Computed values

When intermetallic Nb8Al in Fmmm is calculated with GFN1-xTB (tight binding) (remark: without LO-TO splitting), the highest-frequency Γ mode without LO–TO splitting is 225 cm⁻¹.
When Hg2STe in R3m is calculated with PBEsol, the mean atomic volume is 30 Å3/atom.
We ran LDA on the cesium rubidium iodide CsRb2I3 in P-3m1 and found that its calculated min. direct gap is 3.453 eV.
We ran r²SCAN on the magnesium indium nitride Mg3InN3 in P4/mmm and found that its calculated band-gap energy is 0.0 eV.